r2SCAN ΔSCF on r2SCAN+rVV10 geometries run on bare a-Al2O3, C atom (bonded to 3 H and N; one of 2 alike) of intact adsorbed HNMe2, coverage 0.90 per nm² (remark: one small patch, and a learned potential made the glass) finished: C 1s core ionization energy (relative to the vacuum level of the surface with no adsorbate, calibrated using one experimental peak) = 292.30 eV
r²SCAN run on low-density non-crystalline InGaZnO4 (mass density 4.75 g/cm³), O atom (bonded to 3 In; 2.42 Å from the defect) at two interstitial H from a split H2 (charge 0; as one H on metal and a hydroxyl; the metals nearest to either H are Zn at 1.9 Å, In at 1.9 Å, Ga at 2.4 Å, In at 2.5 Å and Zn at 3.2 Å) (remark: such values missed their lab check; a learned potential made the glass) finished: ¹⁷O NMR quadrupolar coupling parameter C_Q = 5.69 MHz, η (EFG) = 0.69
rev-vdW-DF2 run on the reaction HCOOH* → CHOH* + O* on Rh(211) precovered with 1.7 (MeCp) per nm², 1.78 nm² cell (remark: this method missed its lab check on clean surfaces' barriers; the layer has a lower arrangement that the search missed; the clean surface's cell may differ in width) finished: coverage-induced shift of the transition-state energy from its clean-surface value, both relative to the gas phase = -0.08 eV
harmonic transition-state theory on optB88-vdW//rev-vdW-DF2 run on reaction Ru(dmpd)2* → Ru(CH3C(CH2)CC(CH2)CH3)(dmpd)* + H* on Ru(10-11), dmpd: 2,4-dimethylpentadienyl (remark: the same calculation in rev-vdW-DF2 missed its lab check on barriers; close to its periodic image, so may depend on the cell's size; the barrier may be far too high, as the path may not begin at the reactant's lowest pose) finished: log10 of the reverse rate constant in s⁻¹ at 300 °C, per site at unit coverages = -23.6
PBEsol on r2SCAN+rVV10 geometries run on shorted FeCAP made of (111)-oriented Pca21 Hf0.5Zr0.5O2 and Ru(0001) electrodes, 6 cation planes thick, ordered alloy, hcp Ru strained to fit the film, abrupt single-domain model, polarization counted from cubic fluorite, with In in place of all the outermost cations and 1/2 O removed for each outermost cation at its top interface (remark: not checked against measurements; such voltages were far off in lab checks, mostly with the wrong sign) finished: built-in potential at zero displacement field (top minus bottom electron barrier) = 0.75 V
optB88-vdW//rev-vdW-DF2 run on Si3H8 adsorbed on Si-terminated CoSi2(111) precovered with 4.0 (Cp) per nm², 1.49 nm² cell (remark: the same calculation in rev-vdW-DF2 missed its lab check on clean surfaces; the layer has a lower arrangement that the search missed; the clean surface's cell may differ in width) finished: adsorption energy difference from the bare surface (positive if weaker) = -0.11 eV
r2SCAN+rVV10 run on AlN(10-10), with one OH on each top Al and one H on each top N, reaction O-H* + WF6 → O-WF5* + HF (first ligand exchange), 0.93 nm² cell (remark: not checked against measurements; other bonds change too) finished: adsorption energy before reaction, E(adsorbed) − E(separated) = -1.26 eV
r2SCAN on HSE06 geometries run on cubic boron nitride (BN) (space group F-43m, #216), complex formed by substitutional Be on the B site and substitutional Mg on the B site, charge -1, spin 1/2, about Cs symmetry, nucleus: N with 2 B at 1.49 Å, 1 Be at 1.64 Å and 1 Mg at 1.85 Å, with the most spin (remark: in a test radical the isotropic part was over 25% off the all-electron value) finished: ¹⁴N isotropic hyperfine coupling constant = 39.3 MHz, nitrogen-14 anisotropic hyperfine parameter (A∥ − a)/2 = 27.5 MHz
DD-PBE0 on HSE06 geometries run on 4H-silicon carbide, complex formed by substitutional O on the C site and substitutional S on the C site, 4H polytype, charge +1, spin 1/2, on the hexagonal site of C and the hexagonal site of C, about C1 symmetry, nucleus: Si with 3 C at 1.83 to 1.85 Å and 1 S at 2.18 Å, 3.05 Å from the atom with the most spin (remark: probably depends on the cell's size; sensitive to the k-mesh) finished: Voronoi spin population of the atom = 0.061 electrons
r2SCAN ΔSCF on r2SCAN+rVV10 geometries run on bare β-Si3N4(0001), C atom (in C11H22HfN3; bonded to 3 H and N; one of 6 alike) of reacted HfCp(NMe2)3 (split into C11H22HfN3 (on N and Si) and H (on N)), coverage 0.67 per nm² (remark: not checked against measurements; the surface is metastable, as it has a lower form; other products may be lower) finished: C 1s binding energy shift vs. C bound to 3 H and N in HfCp(NMe2)3 vapor = 0.21 eV, initial-state term of the carbon 1s core-level shift (CLS), taking carbon bonded to 3 H and N in an isolated (C₅H₅)Hf[N(CH₃)₂]₃ molecule as zero = 1.31 eV, relaxation contribution to the C 1s XPS chemical shift relative to carbon bonded to 3 H and one N in gas-phase tris(dimethylamido)cyclopentadienylhafnium = -1.10 eV
ωB97M-V/C-PCM//B3LYP-D4 run on Si–O bond-breaking reaction of the SiO2 model cluster Si(OSiH3)3-OH with HF and H3PO4 in water, 3 further explicit waters, etchant at 1 mol/L, its parts already together, associative path (remark: this method missed its lab check) finished: Gibbs free energy at 25 °C of adduct intermediate Int1 referenced to the infinitely separated reactants = 43.3 kJ/mol
r2SCAN+rVV10 run on amorphous SiOCN containing 11 atomic percent hydrogen (modeled as Si40O40N18C10H14), reaction Si-N + HBr → Si-Br + H-N of one molecule with one Si-N bond, at one 1.78 Å bond picked as typical, with the attacked Si bonded to 1 O, 2 N and 1 C, and the leaving N to 3 Si at angles of 109° and 126° to the bond, in the product (remark: the glass is a bond-switching model; the attacked bond doesn't fully break) finished: Bader charge on the attacked Si atom = 2.94 e, leaving N Bader charge = -2.02 e, partial charge (Bader) on the molecule's Br = -0.67 e, QTAIM charge of the transferred H atom = 0.46 e